Computed values

r2SCAN molecular dynamics predicts that the recoil ejection of Pt from the surface of bare Pt(100) (kick along the outward normal to the Pt atom, which has 8 Pt-Pt bonds to the surface and is outermost, 1.23 nm² cell at 0 K, one trajectory after a recoil of 7.418 eV) has an atomic-sphere magnetic moment of the Pt at t = 214.26 fs of 1.37 Bohr magnetons and an atomic-sphere magnetic moment of the Pt at t = 286.26 fs of 1.50 Bohr magnetons.